Simulation summary

[LAK on r2SCAN geometries] amorphous In-Ga oxide (In:Ga = 1:5), Ga atom (bonded to 4 O and 1 H; to 4 O without the defect; 1.82 Å from the defect) at an O vacancy with two H 3.9 and 4.1 Å away (charge 0; as two H on metals; the missing O was bonded to 3 Ga; the metals nearest to the vacant site are Ga at 2.1 Å, Ga at 2.1 Å, Ga at 2.8 Å, Ga at 2.9 Å and Ga at 2.9 Å) (remark: such values missed their lab check; a learned potential made the glass; includes a lasting rearrangement of the glass): nuclear quadrupole coupling constant C_Q of ⁷¹Ga = -21.1 MHz
[HSE06 on r2SCAN geometries] amorphous Ga-Zn-O with Ga:Zn = 1:1, Ga atom (bonded to 5 O; 3.26 Å from the defect) at interstitial H (charge -1; as H on metal; nearest metals Zn at 1.7 Å, Zn at 1.7 Å, Zn at 3.2 Å, Ga at 3.3 Å and Ga at 3.3 Å) (remark: such values missed their lab check; a learned potential made the glass; usually not the lowest form at this charge): nuclear quadrupole coupling constant C_Q of ⁷¹Ga = -14.0 MHz
[HSE06 on r2SCAN geometries] amorphous Ga-Zn-O with Ga:Zn = 2:1, Ga atom (bonded to 4 O; 2.93 Å from the defect) at interstitial H (charge +1; as a hydroxyl; nearest metals Ga at 2.5 Å, Ga at 2.6 Å, Ga at 2.7 Å, Zn at 2.9 Å and Ga at 2.9 Å) (remark: such values missed their lab check; a learned potential made the glass; includes a lasting rearrangement of the glass): nuclear quadrupole coupling constant C_Q of ⁷¹Ga = 9.9 MHz
[HSE06 on r2SCAN geometries] amorphous Ga-Zn-O with Ga:Zn = 5:1, Ga atom (bonded to 4 O at 1.82 to 1.92 Å), no defects, quench #5 (remark: such values missed their lab check; a learned potential made the glass): nuclear quadrupole coupling constant C_Q of ⁷¹Ga = 19.7 MHz